Calculated properties

3-atom Sb cluster on TiN(111) capped by 1 ML O occupying the N sites of the following layer, lowest heaped or upright form / r2SCAN+rVV10 (remark: an idealized termination) / min. d(Sb–Sb), intracluster: 2.68 Å / d_min(O_surf): 2.09 Å / Bader charge transfer from the cluster to the support (positive when the cluster loses electrons): 1.26 e / total Hirshfeld spin moment of the cluster: 0.6 μ_B / energy to detach the cluster from the support with its shape held frozen (positive if bound): 1.40 eV
Sb_3/GaAs(110) (clean surface), lowest flat-lying form / r2SCAN+rVV10 / min. d(Sb–Sb), intracluster: 2.85 Å / d_min(As_surf): 2.62 Å / Bader charge transfer from the cluster to the support (positive when the cluster loses electrons): 0.17 e / total Hirshfeld spin moment of the cluster: 0.9 μ_B / energy to detach the cluster from the support with its shape held frozen (positive if bound): 3.73 eV
a 3-atom Sb cluster on Ru(0001), with a full layer of H in fcc hollows, lowest heaped or upright form / r2SCAN+rVV10 / min. d(Sb–Sb), intracluster: 2.76 Å / d_min(Ru_surf): 2.63 Å / Bader charge transfer from the cluster to the support (positive when the cluster loses electrons): 0.50 e / total Hirshfeld spin moment of the cluster: 0.0 μ_B / energy to detach the cluster from the support with its shape held frozen (positive if bound): 2.96 eV